{"compound": "TcMgCl6", "space_group": "C2/m, monoclinic", "method": "HSE06 hybrid DFT", "computed band gap [eV]": 2.51}
{"compound": "TbErNCl3", "space_group": "C2/m", "method": "r2SCAN+rVV10", "remark": "4f levels left out", "computed band gap [eV]": 2.32}